DFT results

K4LiPu3O12 in Im-3m | r2SCAN | μ0M 0.12 T